Computed values

A free-standing [110] nanowire (d = 0.56 nm) of tetragonal Al3Hf in #139 (D022, Al6Hf2 per repeat unit, i.e. 8 atoms) was studied in DFT (r2SCAN), where its broken-bond fraction of the ideal bulk-truncated structure (bulk bonds ≤ 3.33 Å) equals 46 % and its share of atoms with fewer nearest neighbours than in the bulk (ideal cut) equals 100 %.
Within DFT (r2SCAN), a free-standing [10-10] nanowire (d = 0.79 nm) of hexagonal Al3Ir in #194 (24 atoms/cell, cell formula Al18Ir6) is found to have a broken-bond fraction of the ideal bulk-truncated structure (bulk bonds ≤ 3.06 Å) of 29 % and a share of atoms with fewer nearest neighbours than in the bulk (ideal cut) of 83 %.
Within DFT (r2SCAN), a free-standing 2.15 nm diameter [110] nanowire of Ir in Fm-3m (69 atoms per repeat) is found to have a broken-bond fraction of the ideal bulk-truncated structure (bulk bonds ≤ 3.27 Å) of 11 % and a share of atoms with fewer nearest neighbours than in the bulk (ideal cut) of 38 %.
A free-standing [2-1-10] nanowire (d = 0.87 nm) of hexagonal Pd2Si in #189 (27 atoms/cell, cell formula Pd18Si9) was studied in DFT (r2SCAN), where its broken-bond fraction of the ideal bulk-truncated structure (bulk bonds ≤ 3.06 Å) equals 30 % and its share of atoms with fewer nearest neighbours than in the bulk (ideal cut) equals 74 %.
A free-standing [110] nanowire (d = 2.03 nm) of cubic Al3Sc in #221 (110 atoms/cell, cell formula Al82Sc28) was studied in DFT (r2SCAN), where its broken-bond fraction of the ideal bulk-truncated structure (bulk bonds ≤ 3.47 Å) equals 13 % and its share of atoms with fewer nearest neighbours than in the bulk (ideal cut) equals 42 %.
Within DFT (r2SCAN), a free-standing [2-1-10] nanowire (d = 0.66 nm) of trigonal Ni2Al3 in #164 (10 atoms/cell, cell formula Al6Ni4) is found to have a broken-bond fraction of the ideal bulk-truncated structure (bulk bonds ≤ 2.91 Å) of 34 % and a share of atoms with fewer nearest neighbours than in the bulk (ideal cut) of 90 %.
Within DFT (r2SCAN), a free-standing 0.58 nm diameter [111] nanowire of ScAl in Pm-3m (8 atoms per repeat, as Al4Sc4) is found to have a broken-bond fraction of the ideal bulk-truncated structure (bulk bonds ≤ 3.51 Å) of 50 % and a share of atoms with fewer nearest neighbours than in the bulk (ideal cut) of 100 %.
Within DFT (r2SCAN), a free-standing [110] nanowire (d = 1.07 nm) of cubic ZrN in #225 (24 atoms/cell, cell formula Zr12N12) is found to have a broken-bond fraction of the ideal bulk-truncated structure (bulk bonds ≤ 2.75 Å) of 21 % and a share of atoms with fewer nearest neighbours than in the bulk (ideal cut) of 58 %.
Within DFT (r2SCAN), a free-standing [001] nanowire (d = 0.75 nm) of tetragonal Al3Ti in #139 (D022, Al18Ti6 per repeat unit, i.e. 24 atoms) is found to have a broken-bond fraction of the ideal bulk-truncated structure (bulk bonds ≤ 3.24 Å) of 36 % and a share of atoms with fewer nearest neighbours than in the bulk (ideal cut) of 100 %.
A free-standing 0.77 nm diameter [100] nanowire of Pt2Si in I4/mmm (12 atoms per repeat, as Pt8Si4) was studied in DFT (r2SCAN), where its broken-bond fraction of the ideal bulk-truncated structure (bulk bonds ≤ 2.97 Å) equals 29 % and its share of atoms with fewer nearest neighbours than in the bulk (ideal cut) equals 75 %.